At the rev-vdW-DF2 level, a sheet of Ge2SeTe (Pmc21) (1 layer) shows an electron affinity (EA) of 3.68 eV.

According to r2SCAN, neutral H at an interstitial site in Ti₃Mo₂Pt (P4/mmm, no. 123) (24-site supercell) has a max. displacement of host atoms of 0.080 Å.

According to MACE-MPA-0 (machine-learned potential), an Y-for-Ca substitution in calcium hexafluorotitanate (CaTiF₆) (C2/m, no. 12) (on 1 of 4 sublattice sites) has an energy of substitution of -1.40 eV.

At the r2SCAN level, the (110) surface of CuBO₂ (I4̄2d, no. 122) (d_slab = 15.2 Å) shows an E_vac − E_VBM of 4.67 eV.

According to vdW-DF-cx, the (10-10) surface of LaRuIn (P-62m) (19.3 Å film) has a workfunction of 2.11 eV.

According to MACE-MPA-0 (machine-learned potential), Sr₂WO₅ (C2, no. 5) has a volume per atom of 17.8 Å³/atom.

According to HSE06, Zr₄RuAlC₂ (P6̄m2, no. 187) has a computed bandgap energy of 0.00 eV.

According to PBEsol, the (001) surface of LiCaSb (Pnma) (8.2 Å film) has a mean NN distance of 2.848 Å, a vertical distance between the film's topmost and bottommost nuclei of 6.882 Å and a minimum nearest-neighbour distance of 2.719 Å.

According to HSE06, the (100) surface of rhodium sesquioxide(II) (d_slab = 7.2 Å) has a computed minimum direct energy gap of 2.043 eV. Measurements on bulk Rh2O3 (III, Pbca) find a band gap of 1.2 eV.

At the HSE06 level, a P-for-Ge substitution (site 1 of 6) in ordered Ge₀.₇₅Si₀.₂₅ (R3m, no. 160) (on 1 of 24 sublattice sites) shows a computed max. energy gap near EF of 0.527 eV and a computed energy gap between occupied and unoccupied states of 0.000 eV.

At the HSE06+D3(BJ) level, TaMoS₂Se₂ (P2/m, no. 10) shows a density of states within about 0.4 eV of the Fermi energy of 0.327 states/eV per atom.

According to HSE06, the (110) surface of NbRu₂RhAl₂ (P4mm, no. 99) (d_slab = 6.5 Å) (remark: doubtful: it includes the strain energy of another functional's geometry) has a γ_surf of 2.33 J m-2.

At the LDA level, Sr₂Al₂O₅ (Ima2, no. 46) shows a computed bandgap energy of 3.02 eV.

According to PBEsol, the (11-20) surface of Ta2Nb2CN (P3m1) (9.3 Å film) has a workfunction of 3.60 eV.

At the PET-MAD-S 1.6 (machine-learned potential) level, Zr₄PdAu (P4/mmm, no. 123) shows a bulk modulus of 103 GPa.

At the HSE06@PBE level, CdHgZnS₃ (P1, no. 1) shows a computed max. energy gap near EF of 1.543 eV and a computed energy gap between occupied and unoccupied states of 1.543 eV.